First-principles data

Compound  Symmetry  System  Functional  Remark  Defect formation energy [eV]
SrZrTeO6  P312  neutral Li interstitial, 27-atom cell, from the pure elements  DFT (PBEsol)  -  -1.53
rhombohedral ZnGeN2  R3m  V_Ge⁰ defect, vs. pure elements, 28 atoms/cell  optB88-vdW  doubtful: it includes the strain energy of another functional's geometry  4.45
NbWMo14  P4/mmm  neutral Nb-on-Mo antisite (site 2 of 5), 32-atom cell, from the pure elements  MACE-MPA-0 (machine-learned potential)  -  -0.35
hexagonal BaZnGa  P-6m2  V_Ga⁰ defect, vs. pure elements, 24 atoms/cell  PET-OMat-S (machine-learned potential)  -  0.94
cubic V3Cr5  Im-3m  neutral vanadium antisite on the Cr site (next to 8 Cr), Cr-rich case, periodic cell with 32 atoms  DFT (PBEsol)  -  0.14
orthorhombic In3AlP2Sb2  Amm2  Al_In⁰ defect (site 2 of 2), vs. pure elements, 32 atoms/cell  r2SCAN+SOC  doubtful: it includes the strain energy of another functional's geometry  -0.30
orthorhombic Sn2Si2CGe3  Cmm2  V_Si⁰ defect (next to 1 C), vs. pure elements, 32 atoms/cell  optPBE-vdW  doubtful: it includes the strain energy of another functional's geometry  2.25
In5GaP4Sb2  Cm  neutral Sb interstitial, 36-atom cell, from the pure elements  HSE06 hybrid DFT  doubtful: it includes the strain energy of another functional's geometry  2.60
orthorhombic In7As5Sb2  Immm  V_As⁰ defect (site 1 of 3), vs. pure elements, 28 atoms/cell  DFT (PBEsol)  -  0.24
monoclinic Ba2ScP2  C2/c  N_i⁰ defect, vs. pure elements, 30 atoms/cell  r2SCAN meta-GGA  -  -1.11
tetragonal TaCu2Al  P4mm  Ta_Al⁰ defect, vs. pure elements, 32 atoms/cell  r2SCAN+SOC  -  1.02
orthorhombic In7GaP2As6  Pmm2  V_As⁰ defect (site 3 of 4), vs. pure elements, 32 atoms/cell  HSE06 hybrid DFT  doubtful: it includes the strain energy of another functional's geometry  2.98
monoclinic Sn4GeS4Se  Cm  Ge_i⁰ defect, vs. pure elements, 30 atoms/cell  DFT (PBEsol)  -  2.01
tetragonal TiTaNb2Co8  P-4m2  Nb_Co⁰ defect (site 2 of 2), vs. pure elements, 24 atoms/cell  BEEF-vdW  doubtful: it includes the strain energy of another functional's geometry  0.55
GeSiC3  Cm  neutral Ge vacancy (site 1 of 2), 50-atom cell, from the pure elements  r2SCAN+SOC  doubtful: it includes the strain energy of another functional's geometry  -1.05
monoclinic Pb5SnS2Te4  Pm  S_Te⁰ defect (site 1 of 4), vs. pure elements, 24 atoms/cell  SevenNet-0 (machine-learned potential)  -  -0.12
monoclinic ordered Sn0.4375Si0.5625  Cm  V_Si⁰ defect (site 4 of 9), Si-rich case, periodic cell with 48 atoms  PET-OMat-S (machine-learned potential)  doubtful: a label or description may not fit the structure that was computed  -0.83
trigonal ordered Ge2.5Si2.5C  P3m1  V_Si⁰ defect (next to 3 C and 1 Ge), vs. pure elements, 36 atoms/cell  DFT (PBEsol)  doubtful  0.60
orthorhombic La2Pt4AlSi3  C222  V_Pt⁰ defect (site 3 of 3), vs. pure elements, 30 atoms/cell  HSE06 hybrid DFT  doubtful: it includes the strain energy of another functional's geometry  3.57
Cd3ZnS4  Amm2  neutral Cd vacancy (site 1 of 2), 32-atom cell, from the pure elements  MACE-MPA-0 (machine-learned potential)  -  2.59
monoclinic BaLaAgS3  P2_1/m  S_Ag⁰ defect, vs. pure elements, 24 atoms/cell  MS0  doubtful: it includes the strain energy of another functional's geometry  1.10
tetragonal Zn2PBr  I-42d  V_Zn⁰ defect, vs. pure elements, 32 atoms/cell  PET-OMat-S (machine-learned potential)  -  1.51
monoclinic In2GaP2As  Cm  In_Ga⁰ defect (next to 1 As and 3 P), vs. pure elements, 36 atoms/cell  r2SCAN meta-GGA  -  0.12
rhombohedral Zr2B  R3m  V_Zr⁰ defect (site 1 of 4), Zr-rich case, periodic cell with 24 atoms  DFT (PBEsol)  -  4.01
rhombohedral In6AlAs6Sb  R3m  H_i⁰ defect, vs. pure elements, 42 atoms/cell  SevenNet-0 (machine-learned potential)  -  0.51
tetragonal CuCoAs  P4/nmm  Co_Cu⁰ defect, vs. pure elements, 24 atoms/cell  DFT-LDA  doubtful: it includes the strain energy of another functional's geometry  -0.14
triclinic ordered GaTe0.5Se0.5  P-1  V_Te⁰ defect (site 2 of 2), vs. pure elements, 32 atoms/cell  r2SCAN+D3(BJ)  doubtful: it includes the strain energy of another functional's geometry  3.06
tetragonal Hf2AgZn2  P4/mbm  V_Hf⁰ defect, vs. pure elements, 30 atoms/cell  PET-OMAD-S (machine-learned potential)  -  2.59
MgZn7SSe7  Cm  neutral Cu interstitial, 32-atom cell, from the pure elements  r2SCAN meta-GGA  doubtful: it includes the strain energy of another functional's geometry  3.03
La4SbAs2Te  P2/m  neutral La vacancy (next to 3 As, 1 Sb and 2 Te), 32-atom cell, from the pure elements  r2SCAN meta-GGA  -  3.94
WMo7N4  Pmm2  neutral Mo vacancy (site 4 of 7), 24-atom cell, from the pure elements  OFR2  doubtful: it includes the strain energy of another functional's geometry  1.30
cubic FrSrF3  Pm-3m  V_F⁰ defect, vs. pure elements, 35 atoms/cell  DFT (PBEsol)  -  6.14